Simulation summary

Ta7Fe6 (R-3m) | r2SCAN | mean imaginary relative permittivity ε″ due to interband transitions in the 800–2500 nm range: 60.6 | mean absorption cross section per unit volume of a small sphere in water at wavelengths from 700 to 1350 nm: 3.6 μm² per μm³ | mean absorption cross section per unit volume of a small sphere in water at wavelengths from 400 to 700 nm: 11.7 μm² per μm³
L12 scandium trialuminide (Pm-3m) | r2SCAN | mean imaginary relative permittivity ε″ due to interband transitions in the 800–2500 nm range: 12.1 | mean absorption cross section per unit volume of a small sphere in water at wavelengths from 700 to 1350 nm: 5.1 μm² per μm³ | mean absorption cross section per unit volume of a small sphere in water at wavelengths from 400 to 700 nm: 9.6 μm² per μm³